Simulation summary

Within rev-vdW-DF2, Ti(cyclo[CCHCHCHCH])Cp adsorbed on N/Ti-terminated TiN(100) is found to have a shortest bond from adsorbate Ti to surface N of 2.25 Å, a shortest bond from adsorbate Ti to surface Ti of 3.23 Å, a shortest bond from adsorbate C to surface Ti of 2.11 Å, a shortest bond from adsorbate H to surface Ti of 2.11 Å, a longest Ti-C bond length within the adsorbate of 2.50 Å and a longest C-C bond length within the adsorbate of 1.44 Å.